DFT results

With HSE06, we obtain for Tl5I4Cl (I4) a calculated Eg^dir of 2.69 eV, a calculated Eg^SOC of 2.36 eV and a calculated direct gap Eg,dir with spin-orbit coupling included of 2.36 eV. Calculations on Ga4Rh5Ge (P4/mmm) with r2SCAN yield a stiffness coefficient c11 of 321 GPa, a stiffness coefficient c12 of 108 GPa, a stiffness coefficient c13 of 191 GPa, a stiffness coefficient c33 of 235 GPa, a stiffness coefficient c44 of 62.1 GPa and a stiffness coefficient c66 of 58.6 GPa. Calculations on AuNb2 (Fmmm) with r2SCAN yield an electronic density of states at the Fermi level N(EF) of 0.65 per eV per atom. Calculations on Fe4Pt5Cu (P4/mmm) with r2SCAN yield a net magnetic moment μ of 1.45 Bohr magnetons per atom. Calculations on HfMn2Pt5 (I4/mmm) with r2SCAN yield an electronic density of states N(EF) with SO coupling of 0.32 per eV per atom and a cohesive energy including spin-orbit coupling of 5.67 eV atom⁻¹. With r2SCAN, we obtain for SrMg2Sn2 (P4/nmm) a formation enthalpy of -0.50 eV atom⁻¹. Calculations on Pt2Ca4N (I4/mmm) with r2SCAN yield a width of the hyperbolic frequency range of 0.00 eV and a mean imaginary part of the interband dielectric function from 800 to 2500 nm of 6.3. Calculations on Ir3RuTh2Si4 (P-4m2) with r2SCAN yield an Im ε_inter at ħω = 0.5 eV of 31, an Im ε_inter at ħω = 0.75 eV of 26, an Im ε_inter at ħω = 1 eV of 28, an Im ε_inter at ħω = 1.25 eV of 24, an Im ε_inter at ħω = 1.5 eV of 17 and an Im ε_inter at ħω = 2 eV of 15. With r2SCAN, we obtain for Ni12Li2P7 (P-6) an intensity reflection coefficient at 450 nm of 45 %, an intensity reflection coefficient at 550 nm of 54 %, an intensity reflection coefficient at 633 nm of 54 % and an intensity reflection coefficient at 650 nm of 54 %. With r2SCAN+rVV10, we obtain for SnPdI4 (C2/c) an EFG Vzz (Sn) of 4.60 ×10²¹ V/m² and an asymmetry parameter η of the Sn EFG tensor of 0.42. With r2SCAN, we obtain for La3Pd2Au4 (C2/m) a mean La Bader volume of 21.6 Å^3, a mean Pd Bader volume of 23.1 Å^3 and a mean Au Bader volume of 25.8 Å^3. Calculations on Fe2CaSiC (Cmcm) with r2SCAN yield a net magnetic moment μ of 0.00 Bohr magnetons per atom. With r2SCAN, we obtain for Ti2Pu2O5Se2 (I4/mmm) a fraction of incident sunlight absorbed by an opaque specimen of 75 %, a visible light transmission (VLT) through a 10 nm film of 73 %, a width of the hyperbolic frequency range of 0.00 eV and a mean imaginary part of the interband dielectric function from 800 to 2500 nm of 8.2. Calculations on PrPt3B (P4mm) with r2SCAN yield an occupation n_5d per Pr atom of 2.1, a barycentre of the filled part of the Pr 5d band referenced to the Fermi energy of -3.81 eV, an occupation n_5d per Pt atom of 8.9, a barycentre of the filled part of the Pt 5d band referenced to the Fermi energy of -3.81 eV, an occupation n_2p per B atom of 2.5 and a barycentre of the filled part of the B 2p band referenced to the Fermi energy of -4.65 eV. Calculations on BaYGa2 (P4/mmm) with r2SCAN yield an occupation n_4p per Ga atom of 2.4 and a barycentre of the filled part of the Ga 4p band referenced to the Fermi energy of -1.64 eV. Calculations on IrMg3Y (P21/m) with r2SCAN yield a shortest Mg–Ir bond length of 2.71 Å and a shortest Y–Ir bond length of 2.76 Å.